Computed values

## La₄PtAg (F4̄3m, no. 216)
DFT-r2SCAN results
states at Fermi level with spin-orbit coupling: 1.04 per eV per atom

## CuCrTiS₄ (P2, no. 3)
DFT-r2SCAN results
electron density of states mass: 4.0 m_e
effective density of conduction states at 300 K: 2e+20 per cm³
distance to the next conduction band of its spin: 0.00 eV
hole mass: 0.75 m_e
hole density of states mass: 1.1 m_e
effective density of valence states at 300 K: 3.1e+19 per cm³